First-principles data

According to DFT (r2SCAN), W self-diffusion along the Σ9 (221)[1-10] symmetric tilt grain boundary in bcc W (remark: this method missed its lab check) has a W vacancy formation energy of 0.80 eV.
At the DFT (PBEsol) level, W self-diffusion along the coincidence interface of W(001) with TiN(001) (matched at 8:9 surface cells, rotated by 45°, TiN strained by -0.2% and -0.2%) (remark: the same calculation in r2SCAN missed its lab check; an idealized interface) shows a W vacancy formation energy of 0.63 eV and an E^f$_{SIA}$ (W) of 0.69 eV.